Simulation summary

According to DFT-r2SCAN, tetragonal GaIrRuTa in I-4m2 has a ⟨V_Bader⟩(Ta) of 12.2 Å³, a ⟨V_Bader⟩(Ru) of 16.5 Å³, a ⟨V_Bader⟩(Ir) of 19.2 Å³ and a ⟨V_Bader⟩(Ga) of 11.5 Å³.